Simulation summary

HSE12 gives a (110)-oriented VNbO$_4$ surface (space group C2/c) (slab thickness = 8.8 Å) an IP of 6.37 eV.

DFT-PBEsol gives a neutral Mg-on-Cu antisite in MgCu2Zn10 (space group P-1) (26-atom cell, from the pure elements) a formation energy of 0.73 eV.

TM gives substitutional Ti on the Hf site in AlB2-type hafnium diboride (space group P6/mmm) (1/8 substitution) a substitution energy E$_{sub}$ of 0.18 eV.

MVS gives a (100)-oriented ordered InP$_{0.4}$As$_{0.6}$ surface (space group I-4m2) (slab thickness = 4.2 Å) an E$_{vac}$ − E$_{CBM}$ of 3.34 eV.